| crystal | system | functional | remark | bond distance R(Ge–H) [angstrom] | distance from Ge to its nearest bonded Si neighbour [angstrom] | maximum bond distance r_max(Ge–Si) [angstrom] |
|---|---|---|---|---|---|---|
| clean Si0.5Ge0.5(100)-p(2×2) with buckled dimers | surface Ge atom (bonded to H and 3 Si; 0.4 Å below the adsorbate-free surface's top heavy atom) beside reacted H2S (split into SH (on Si) and H (on Ge)), adsorbed at an areal density of 0.82/nm² | r2SCAN+rVV10 | one random arrangement of the alloy; other products may be lower | 1.54 | 2.41 | 2.46 |